Calculated properties

[r²SCAN on HSE06 geometries] cubic In₂O₃, substitutional Ir impurity at the In site, charge +1, spin 1/2, on the In site with 6 O at a mean 2.18 Å, about Ci symmetry, nucleus: In with 6 O at 2.13 to 2.26 Å, 3.35 Å from the atom with the most spin, mean of 2 alike: ¹¹⁵In nuclear quadrupole coupling constant = 148 MHz, atomic spin population (Voronoi partitioning) = -0.001 electrons